Simulation summary

Mo₅Ge₃ (#140), at 600 K; r2SCAN meta-GGA (remark: metallic, and in good metals electrons carry most of the heat; the lattice part leaves out scattering by electrons, so may be too high); κL along a 3.8 W/mK; LTC along the b-axis 3.8 W/mK; lattice thermal conductivity along the c axis 5.0 W/mK
FeGeF₆ (#2), at 300 K; r2SCAN+U; κL along a 4.1 W/mK; LTC along the b-axis 4.1 W/mK; lattice thermal conductivity along the c axis 4.9 W/mK
Y2Se2S (Immm), at 600 K; r2SCAN+rVV10; lattice thermal conductivity κL 3.9 W/mK; κ_lat without phonon-isotope scattering 3.9 W/mK; lattice thermal conductivity κL for 100 nm grains 2.9 W/mK; thermal diffusivity α (lattice only) 2.6 mm²/s; isochoric heat capacity Cv 1.49 MJ/(m³ K); heat-capacity-weighted mean anharmonic linewidth relative to frequency (%) 2.9
BaLaBiNiO₆ (#1), at 300 K; r2SCAN+U; lattice thermal conductivity κL 3.1 W/mK; κ_lat without phonon-isotope scattering 3.1 W/mK; lattice thermal conductivity κL for 100 nm grains 2.1 W/mK; thermal diffusivity α (lattice only) 1.2 mm²/s; isochoric heat capacity Cv 2.52 MJ/(m³ K); heat-capacity-weighted mean anharmonic linewidth relative to frequency (%) 3.9
PdTiO₄ (#65), at 300 K; r2SCAN meta-GGA; κL along a 13 W/mK; LTC along the b-axis 13 W/mK; lattice thermal conductivity along the c axis 30 W/mK
MgFeP₂O₇ (#2), at 600 K; r2SCAN+U; κL along a 3.5 W/mK; LTC along the b-axis 2.3 W/mK; lattice thermal conductivity along the c axis 2.9 W/mK
magnesium nitride (#167), at 600 K; r2SCAN meta-GGA; κL along a 7.5 W/mK; LTC along the b-axis 7.5 W/mK; lattice thermal conductivity along the c axis 8.3 W/mK
Tb2O3 (Ia-3), at 300 K; r2SCAN meta-GGA; lattice thermal conductivity κL 13 W/mK; κ_lat without phonon-isotope scattering 13 W/mK; lattice thermal conductivity κL for 100 nm grains 5.8 W/mK; thermal diffusivity α (lattice only) 5.6 mm²/s; isochoric heat capacity Cv 2.23 MJ/(m³ K); heat-capacity-weighted mean anharmonic linewidth relative to frequency (%) 1.4